DFT results

[r2SCAN meta-GGA] Li2BaSiTe4 (I-42m), (100)-oriented surface, d_slab = 7.5 Å: surface energy = 0.30 J/m²
[BEEF-vdW] MnFeAu4Zn2 (P4/mmm): net moment = 0.84 μB per atom
[SevenNet-0 (machine-learned potential)] FeBiO4 (I4_1md): elastic constant C44 = 45.97 GPa, Poisson's ratio (Hill average) = 0.324, longitudinal speed of sound in a polycrystal = 5.236 km/s, transverse speed of sound in a polycrystal = 2.672 km/s, elastic Debye temperature = 381.9 K
[PBEsol+DMFT] VSn3S8 (R-3m), Sb substituting for S (next to 3 Sn), 1 in 16: largest lasting moment of a d shell in the paramagnet = 0.607 μB, largest instantaneous moment of a d shell = 1.897 μB
[PBEsol+U] Ba3NiGe2O8 (P-3m1): largest spin moment on one atom = 1.833 μB
[PET-MAD-S 1.6 (machine-learned potential)] Sc2RhZn (Fm-3m): energy of formation = -0.75 eV per atom
[HSE06 hybrid DFT] WB, slab model of the (100) surface, roughly 10 Å in thickness, outermost W sites occupied by V (remark: doubtful): work function = 3.70 eV
[r2SCAN meta-GGA] HgGa2S2Se2 (C2), gold-for-mercury substitution, site fraction 1/5: lattice constant a = 7.995 Å, lattice constant b = 10.41 Å, lattice constant c = 5.656 Å, mean distance from the doped site to its 4 nearest neighbours = 2.534 Å, change in volume per atom = -0.534 %
[HSE06 hybrid DFT] NiBiTe (P3m1), (11-20)-oriented surface, d_slab = 16.0 Å (remark: doubtful: it includes the strain energy of another functional's geometry): surface energy = 0.60 J/m²
[HSE06 hybrid DFT] La2PtPd2 (Immm), (100)-oriented surface, d_slab = 12.4 Å (remark: doubtful: it includes the strain energy of another functional's geometry): surface energy = 1.16 J/m²
[N12] Fe4Co3PtNi2 (Amm2), neutral Fe vacancy (site 1 of 4), 50-atom cell, from the pure elements (remark: doubtful: it includes the strain energy of another functional's geometry): defect formation energy = 2.08 eV
[SOGGA] AuBi2Te (R-3m), (11-20)-oriented surface, d_slab = 6.3 Å: work function = 4.29 eV
[DFT (PBEsol)] SrZn2InGa (Imm2): volume = 21.3 Å³ per atom
[HSEsol] V4Cr2Mn3 (P-3m1), (10-10) surface, 13.9 Å film: work function = 4.19 eV
[MS0] CsIn3 (F222), neutral vacancy on the cesium sublattice (16-fold site), 24-atom supercell: theoretical gap between filled and empty levels = 0.000 eV
[rev-vdW-DF2] Sc4ZrPd5 (P4/mmm), (110)-oriented surface, d_slab = 9.1 Å (remark: doubtful: it includes the strain energy of another functional's geometry): surface energy = 1.40 J/m²
[r2SCAN meta-GGA] Sc10Ge3Te3 (P-62m), neutral Sc vacancy (next to 2 Ge, 10 Sc and 3 Te), 32-atom cell: density of states within about 0.4 eV of the Fermi level = 0.815 states/eV per atom
[r2SCAN meta-GGA] CdS (P4_2/mnm), (001)-oriented surface, d_slab = 10.4 Å: surface energy = 0.51 J/m²
[r2SCAN meta-GGA] Ca2MgSbBi (Cmc2_1), (010)-oriented surface, d_slab = 8.7 Å: ionization potential = 3.35 eV
[r2SCAN meta-GGA] MnFe3PtNi3 (Cm) (remark: not the ground state): density of states within about 0.4 eV of the Fermi level = 0.827 states/eV per atom, spin polarisation near the Fermi level = -65.08 %, largest spin moment on one atom = 3.708 μB
[HISS] PtNi2Cu3 (P-6m2), (11-20) surface, 6.4 Å film: theoretical band gap = 0.00 eV
[r2SCAN meta-GGA] WPd12In3 (P4/mmm), neutral vacancy on the palladium sublattice (site 3 of 5), 32-atom cell, μi = μi(pure element): defect formation energy = 1.31 eV
[TM] HfZr2SnO8 (P-42m): mean electron mass = 1.08 electron masses
[rMS-RPBEl] NaZr2AsTe2 (R-3m), (11-20)-oriented surface, d_slab = 4.0 Å (remark: doubtful: it includes the strain energy of another functional's geometry): surface energy = 0.49 J/m²
[r2SCAN+SOC] Zr4MnRh3 (P4/mmm): density of states within about 0.4 eV of the Fermi level = 0.692 states/eV per atom
[r2SCAN+SOC] HfTaC2 (P4/nmm), (110)-oriented surface, d_slab = 11.3 Å (remark: doubtful: it includes the strain energy of another functional's geometry): surface energy = 1.67 J/m²
[HSE06 hybrid DFT] Ba5Mg (C2/m), (100)-oriented surface, d_slab = 13.6 Å: density of states within about 0.2 eV of the Fermi level = 1.425 states/eV per atom
[r2SCAN meta-GGA] Pb3Sn2SeTe4 (Imm2): mean electron mass = 0.15 electron masses
[r2SCAN meta-GGA] Pd5Ag2 (C2/c), (100) surface, 12.3 Å film: theoretical band gap = 0.00 eV
[HSE06 hybrid DFT] ordered In0.8Ga0.2P0.6Sb0.4 (F222), bismuth-for-antimony substitution, site fraction 1/6: theoretical widest gap near the Fermi level = 0.368 eV, theoretical gap between filled and empty levels = 0.368 eV
[r2SCAN meta-GGA] Co3Ni5Cu2 (P3m1), aluminum-for-nickel substitution (site 5 of 5), Al doping level: 6.67%: density of states within about 0.4 eV of the Fermi level = 0.884 states/eV per atom, spin polarisation near the Fermi level = -64.49 %, net spin moment of the cell = 26.26 μB, largest spin moment on one atom = 2.023 μB
[DFT (PBEsol)] MnGa4 (R-3m), ruthenium-for-manganese substitution, site fraction 1/6: lattice constant a = 7.842 Å, lattice constant c = 4.803 Å, mean distance from the doped site to its 8 nearest neighbours = 2.455 Å, change in volume per atom = 1.559 %